Computed values

Formula	Space group	System	Theory	Result
Ca4AgGa	P4/mmm	-	r2SCAN	atomic volume 30.5 Å^3/atom
RbLaCdS3	Cmcm	-	r2SCAN+rVV10	atomic volume 28.9 Å^3/atom
MgPd8Au2	C2/m	-	r2SCAN	Fermi-level DOS projected onto Pd 4d orbitals (per eV per Pd atom) 1.15; Fermi-level DOS projected onto Au 5d orbitals (per eV per Au atom) 0.27
Pb3P6O6N8	P-3	-	r2SCAN shifted to the HSE06 gap	ordinary refractive index at 589 nm 2.12; index of refraction along c at a wavelength of 589 nm 2.15
Hg2SnSe4	I-4	-	r2SCAN+rVV10	elastic constant C16 1.8 GPa
Ga2SnSb	I-42d	-	r2SCAN+rVV10	mean atoms-in-molecules (AIM) basin volume for Ga 22.8 Å3; mean atoms-in-molecules (AIM) basin volume for Sn 32.7 Å3; mean atoms-in-molecules (AIM) basin volume for Sb 36.0 Å3
Sr2PtGe2	C2/m	-	r2SCAN	number of 5d electrons per platinum atom in filled states 9.2; occupied Pt 5d band centre relative to EF -3.21 eV; number of 4s electrons per germanium atom in filled states 1.6; occupied Ge 4s band centre relative to EF -8.29 eV; number of 4p electrons per germanium atom in filled states 3.4; occupied Ge 4p band centre relative to EF -2.22 eV
LaHfSbO6	P312	-	r2SCAN	theoretical SOC-corrected minimum direct gap 4.13 eV
Fe2MnSb	Fm-3m	121Sb Mössbauer spectrum	r2SCAN	chemical isomer shift of antimony with respect to InSb 3.69 mm/s; eQV_zz(Sb) -0.95 mm/s; electric field gradient Vzz at Sb 2.16 ×10²¹ V/m²; Sb quadrupolar asymmetry parameter ηQ 0.00
Ca2PtZn4Ge3	P-4m2	-	r2SCAN	bare conduction-electron plasma energy Ep 4.49 eV; minimum unscreened ħω_p over polarizations 2.76 eV; lowest plasmon frequency 14.01 eV; fraction of incident sunlight absorbed by an opaque specimen 45 %; daylight transmittance of a 10 nm film 24 %; hyperbolic spectral bandwidth Δ(ħω) 0.00 eV
SrLaZnRuO6	Pc	-	r2SCAN shifted to the HSE06 gap	E_onset (direct absorption, α = 1/μm) 2.82 eV; theoretical absorption edge offset above Eg 0.06 eV; E_onset (direct absorption, α = 10/μm) 2.97 eV; direct absorption coefficient at 589 nm 0.00 per μm; ideal PCE at 0.5 μm absorber thickness (direct transitions only) 6.7 %
La6Co13Bi	I4/mcm	-	r2SCAN	saturation magnetization 0.62 T; P(EF) -38 %